DFT results

MS0 run on La2Ni3Ge (P-6m2), +1% biaxial strain in the (0001) plane finished: density of states within about 0.2 eV of the Fermi level = 0.649 states/eV per atom, energy relative to the unstrained cell = 2.231 meV/atom, mean in-plane stress, positive in tension = 1.690 GPa
DFT (PBEsol) run on monoclinic ordered CsCuTe0.75Se0.25 (Cm) finished: bulk modulus = 14 GPa
DFT-LDA run on TiRh2Al3 (Pm) finished: density of states within about 0.2 eV of the Fermi level = 0.507 states/eV per atom
HSE06 hybrid DFT run on trigonal VTaCN (P-3m1) finished: calculated band gap = 0.0 eV
DFT (PBEsol) run on monoclinic TiGe3Te8 (P2) finished: transverse speed of sound in a polycrystal = 1.342 km/s, elastic Debye temperature = 148.0 K
HSE06 hybrid DFT run on rhombohedral zinc hexafluorostannate (R-3) finished: calculated band gap = 6.3 eV
r2SCAN+D3(BJ)-ATM run on monoclinic ScBi3S3Te3 (Pm) finished: formation energy = -0.8 eV per atom
AM05 run on monoclinic TiRb2Br4I2 (C2/m) finished: calculated band gap = 1.3 eV
r2SCAN meta-GGA run on cubic Al2PtTi (Fm-3m) finished: density of states within about 0.2 eV of the Fermi level = 0.453 states/eV per atom, mean Fermi velocity = 4.317 10⁵ m/s, spin polarisation near the Fermi level = 81.20 %
r2SCAN+SOC run on monoclinic RhTeS2 (C2/m), under biaxial strain of +1.6% in the (001) plane finished: density of states within about 0.2 eV of the Fermi level = 0.309 states/eV per atom, mean Fermi velocity = 5.745 10⁵ m/s, energy relative to the unstrained cell = 5.927 meV/atom, mean in-plane stress, positive in tension = 2.700 GPa
DFT (PBEsol) run on tetragonal aluminum orthoarsenate (I41/amd) finished: formation energy = -1.8 eV per atom [observed: AlAsO4 (P3121): formation enthalpy = -1431.1 kJ/mol (298.15 K)]
HSE06 hybrid DFT run on orthorhombic PdPt2 (Fmmm) finished: volume = 15 Å³ per atom